Calculated properties

crystal & space group & system & theory & remark & result \\
\hline
Sr$_{3}$Ir$_{4}$Ga$_{4}$ & I$\bar{4}$2m, no. 121 & gallium-site germanium, 1 out of 12 & PBEsol & - & DOS within ~0.4 eV of E$_{F}$ 0.550 states/eV per atom \\
Ca2ZnN2 & I4/mmm & (100) surface, 3.6 Å film & LDA & - & E$_{surf}$ 1.1 J m⁻² \\
Cs$_{2}$SrCdCl$_{6}$ & Fm$\bar{3}$m, no. 225 & neutral cesium vacancy, supercell of 30 atoms & PBEsol & doubtful & total spin magnetic moment of the cell 0.127 μ_B; highest spin moment of any atom 0.008 μ_B \\
TiWNi$_{2}$Si$_{2}$ & P2$_{1}$/m, no. 11 & nickel-site copper (site 2 of 2), 1 out of 8 & HSE06 & - & ΔE$_{sub}$ 1.1 eV \\
Ba$_{3}$Ni$_{2}$O$_{6}$ & I4/mmm, no. 139 & - & r2SCAN & - & calculated E$_{g}$ 0.0 eV \\
Sr$_{5}$Mg(10$\bar{1}$0) & P$\bar{6}$2m, no. 189 & slab thickness = 12.1 Å & HSE06 & doubtful & DOS within ~0.2 eV of E$_{F}$ 0.756 states/eV per atom \\
Zn8S5Se3 & Pmm2 & neutral Se-on-S antisite (site 3 of 3), 32-atom cell, from the pure elements & r2SCAN & - & formation energy E$_{f}$ 0.3 eV \\
SrCu$_{2}$Se$_{2}$(11$\bar{2}$0) & P$\bar{3}$m1, no. 164 & slab thickness = 4.1 Å & PBEsol & - & electron affinity 2.6 eV \\
Hf2WTiTe8 & C2/m & - & r²SCAN+rVV10 & - & avg. distance from Hf to its 6 NNs 2.850 angstrom \\
Ir$_{2}$NiCu$_{2}$Al$_{5}$ & Amm2, no. 38 & aluminum-site cadmium (next to 6 Al, 6 Cu and 2 Ni), 1 out of 20 & PET-MAD-S 1.6 (machine-learned potential) & - & ΔE$_{sub}$ 0.9 eV \\
Ta$_{6}$RhNi & Pm$\bar{3}$, no. 200 & - & PBEsol & - & DOS within ~0.4 eV of E$_{F}$ 0.760 states/eV per atom; arithmetic mean of the Voigt and Reuss shear moduli 106.7 GPa; VRH-averaged elastic modulus E 277.2 GPa; elastic constant C$_{11}$ 453.8 GPa; elastic constant C$_{12}$ 118.2 GPa; elastic constant C$_{44}$ 78.11 GPa \\
MgLa$_{2}$Zn$_{4}$Si$_{3}$ & C222, no. 21 & zinc-site aluminum (site 1 of 3), 1 out of 12 & PBEsol & - & ΔE$_{sub}$ 0.2 eV \\